DFT results

orthorhombic magnesium silicon nitride [Pna2_1, no. 33], Au-on-Si substitution (Au_Si), doped with 6.25% gold by PBEsol -> net μ_spin per cell 3 μB, maximum atom-resolved spin moment 0.640 μB
rhombohedral Ba3NiO4 [R-3c, no. 167], Ga-on-Ni substitution (Ga_Ni), site fraction 1/4 by EV93 -> net μ_spin per cell 4.999 μB, maximum atom-resolved spin moment 1.235 μB
Cs2As3 [Fmmm], Si substituting for As (site 2 of 2), 1 in 18 by r²SCAN+rVV10 -> net μ_spin per cell 1 μB, maximum atom-resolved spin moment 0.172 μB
CuAsO4 [I-4], neutral Cu-on-As antisite, 24-atom cell by SCAN+rVV10 -> net μ_spin per cell 4 μB, maximum atom-resolved spin moment 0.738 μB
CsRbLi2Br4 [Amm2], S substituting for Br (site 2 of 3), 1 in 16 by r2SCAN -> net μ_spin per cell 1 μB, maximum atom-resolved spin moment 0.675 μB
wurtzite-derived beryllium silicon nitride, Nb-on-Si substitution (Nb_Si), site fraction 1/8 by r²SCAN+rVV10 -> net μ_spin per cell 1 μB, maximum atom-resolved spin moment 0.470 μB
cubic tribarium silicate [P-43m, no. 215], Sb-on-Si substitution (Sb_Si), site fraction 1/4 by LDA -> net μ_spin per cell 0.997 μB, maximum atom-resolved spin moment 0.133 μB
trigonal GeSSb4Te6 [P-3m1, no. 164], Ti-on-Sb substitution (Ti_Sb) (next to 6 Te), site fraction 1/16 by r²SCAN+rVV10 -> net μ_spin per cell 1 μB
delafossite AgInO2 [R-3m], Cr substituting for Ag, 7.69% Cr by SOGGA (remark: doubtful: the moment doesn't fit the electron count, so bands are partly filled on this k-mesh) -> net μ_spin per cell 4.749 μB, maximum atom-resolved spin moment 3.792 μB
monoclinic AlNaSe2 [C2/c, no. 15], Sb-on-Se substitution (Sb_Se), site fraction 1/16 by revTPSS -> net μ_spin per cell 1 μB, maximum atom-resolved spin moment 0.282 μB
trigonal CrCs2H6Mg [P-3m1, no. 164], neutral Cs interstitial (Cs_i), supercell of 30 atoms by revTPSS -> net μ_spin per cell 5.008 μB, maximum atom-resolved spin moment 1.720 μB
tetragonal Cl2I2K2Mg [I4/mmm, no. 139], neutral Mg vacancy (V_Mg), supercell of 35 atoms by PBEsol -> net μ_spin per cell 1.994 μB, maximum atom-resolved spin moment 0.349 μB
4H-zinc sulphide, Cr-on-Zn substitution (Cr_Zn) (site 1 of 2), site fraction 1/16 by r²SCAN+rVV10 -> net μ_spin per cell 4 μB, maximum atom-resolved spin moment 3.456 μB
La2W2O9 [P-1], Mo substituting for La (site 1 of 2), 1 in 4 by r2SCAN -> net μ_spin per cell 3 μB, maximum atom-resolved spin moment 1.736 μB
KScIn2Br6 [R3], Pb substituting for In (site 2 of 2), 1 in 6 by LAK -> net μ_spin per cell 1 μB, maximum atom-resolved spin moment 0.618 μB
chalcopyrite CuInSe2 [I-42d], Ta substituting for In, 1 in 8 by r²SCAN+D3(BJ) -> net μ_spin per cell 1.926 μB, maximum atom-resolved spin moment 1.091 μB
Ag4CdGe2S7 [Cc], Br substituting for S (site 6 of 7), 1 in 14 by PBEsol (remark: doubtful: the moment doesn't fit the electron count, so bands are partly filled on this k-mesh) -> net μ_spin per cell 0.889 μB, maximum atom-resolved spin moment 0.163 μB
monoclinic silicon dioxide [P2_1/c, no. 14], B-on-Si substitution (B_Si) (site 3 of 4), site fraction 1/16 by r²SCAN+D3(BJ) -> net μ_spin per cell 1 μB, maximum atom-resolved spin moment 0.304 μB
epsilon-iron monosilicide [P2_13, no. 198], Ni-on-Si substitution (Ni_Si), site fraction 1/16 by r2SCAN (remark: doubtful: the moment doesn't fit the electron count, so bands are partly filled on this k-mesh) -> net μ_spin per cell 21.55 μB, maximum atom-resolved spin moment 2.194 μB
vacancy-ordered double perovskite rubidium hexachlorostannate, Sr-on-Rb substitution (Sr_Rb), site fraction 1/8 by PBEsol+D3(BJ) (remark: doubtful: the moment doesn't fit the electron count, so bands are partly filled on this k-mesh) -> net μ_spin per cell 0.750 μB, maximum atom-resolved spin moment 0.226 μB
orthorhombic Cs2HfLi2Se4 [C222, no. 21], Ba-on-Cs substitution (Ba_Cs), site fraction 1/8 by N12 -> net μ_spin per cell 0.936 μB, maximum atom-resolved spin moment 0.138 μB
trigonal AsIn3N2 [P3m1, no. 156], Sn-on-As substitution (Sn_As) (site 2 of 2), site fraction 1/6 by r²SCAN+D3(BJ)-ATM (remark: doubtful) -> net μ_spin per cell 0.125 μB, maximum atom-resolved spin moment 0.028 μB
Al2SSe2 [I41md], P substituting for S, 1 in 6 by r2SCAN -> net μ_spin per cell 1 μB, maximum atom-resolved spin moment 0.464 μB
corundum-type gallium(III) oxide, Cu-on-Ga substitution (Cu_Ga), site fraction 1/16 by r²SCAN+rVV10 -> net μ_spin per cell 2 μB, maximum atom-resolved spin moment 1.031 μB
trigonal CsF6NaPb [P312, no. 149], neutral F interstitial (F_i), supercell of 27 atoms by r2SCAN -> net μ_spin per cell 1 μB, maximum atom-resolved spin moment 0.501 μB
monoclinic CdO4SiZn [Cm, no. 8], Au-on-Zn substitution (Au_Zn) (3-fold site), site fraction 1/4 by r2SCAN -> net μ_spin per cell 1 μB, maximum atom-resolved spin moment 0.374 μB
chalcopyrite silver aluminium selenide [I-42d, no. 122], vanadium-on-Ag substitution, doped with 10% vanadium by AK13 -> net μ_spin per cell 4 μB, maximum atom-resolved spin moment 3.141 μB
CuInGeO4 [Cc], Ga substituting for Ge, 1 in 4 by vdW-DF2 -> net μ_spin per cell 1 μB, maximum atom-resolved spin moment 0.254 μB
BiRhF6 [R-3], Ru substituting for Rh, 1 in 4 by r2SCAN -> net μ_spin per cell 1 μB, maximum atom-resolved spin moment 0.732 μB
tetragonal Br2K4O [I4/mmm, no. 139], S-on-Br substitution (S_Br), site fraction 1/10 by TASK -> net μ_spin per cell 1 μB, maximum atom-resolved spin moment 0.177 μB
InGa3Al2N6 [P31m], C substituting for N (next to 1 Al and 3 Ga), 1 in 18 by PBEsol+D3 (remark: doubtful: the moment doesn't fit the electron count, so bands are partly filled on this k-mesh) -> net μ_spin per cell 0.852 μB, maximum atom-resolved spin moment 0.322 μB
CdAl4P4Se [R3m], neutral Al vacancy (site 4 of 4), 40-atom cell by HSE06 (remark: doubtful) -> net μ_spin per cell 0.500 μB, maximum atom-resolved spin moment 0.090 μB